Calculated properties

crystal  case  functional  remark  result
isolated neutral Ca–Ba atom pair  pair energy minus the sum of the isolated-atom energies, lowest state found  scalar-relativistic CCSD(T)  not checked against measurements; the basis may hold a barely bound electron too tightly  V(r = 0.6 Å) 1062.6 eV
isolated neutral Al–Fe atom pair  pair energy minus the sum of the isolated-atom energies, lowest state found  scalar-relativistic CCSD(T)  not checked against measurements  V(r = 0.45 Å) 927.4 eV; V(r = 0.5 Å) 684.2 eV; V(r = 0.6 Å) 398.7 eV; V(r = 0.7 Å) 247.2 eV; V(r = 0.8 Å) 152.9 eV; V(r = 0.9 Å) 92.59 eV
isolated neutral H–Hg atom pair  pair energy minus the sum of the isolated-atom energies, lowest state found  scalar-relativistic CCSD(T)  not checked against measurements  V(r = 0.07 Å) 8613.1 eV; V(r = 0.1 Å) 4899.4 eV; V(r = 0.125 Å) 3343.6 eV; V(r = 0.15 Å) 2383.2 eV; V(r = 0.2 Å) 1323.5 eV; V(r = 0.25 Å) 812.8 eV
isolated neutral Kr–Rb atom pair  pair energy minus the sum of the isolated-atom energies, lowest state found  scalar-relativistic MP2  not checked against measurements  V(r = 1.3 Å) 69.63 eV; V(r = 1.4 Å) 51.05 eV; V(r = 1.5 Å) 37.86 eV; V(r = 1.6 Å) 27.92 eV; V(r = 1.8 Å) 15.22 eV; V(r = 2 Å) 8.197 eV